DFT results

FeLiBr$_2$I$_2$ (C2, no. 5), +1.5% biaxial strain in the (001) plane; r²SCAN; cell volume per atom 37 Å^3/atom